Computed values

1. LaScS₂ (R3̄m, No. 166): SOGGA DOS within ~0.2 eV of E_F 0.510 states/eV per atom, mean carrier speed at the Fermi energy 5.801 10⁵ m/s, Drude plasma energy ħω_p averaged over directions 5.270 eV, ħω_p,ab 5.094 eV, ω_p ∥ c 5.605 eV, mean ρ_0 × λ over crystal directions 12.90 10⁻¹⁶ Ω m²
2. Pt₅Au (P6̄2m, No. 189), on the lattice of Pt5Cu: LDA DOS within ~0.2 eV of E_F 1.613 states/eV per atom
3. NbW (Cmmm, No. 65): MS-B86bl DOS within ~0.2 eV of E_F 0.625 states/eV per atom, mean carrier speed at the Fermi energy 7.506 10⁵ m/s
4. Ag₂ZnGeTe₄ (I4̄2m, No. 121): PBEsol DOS within ~0.2 eV of E_F 0.133 states/eV per atom, G_Hill 15.52 GPa, E_VRH 42.11 GPa, elastic stiffness c11 60.71 GPa, elastic stiffness c12 40.88 GPa, elastic stiffness c13 43.22 GPa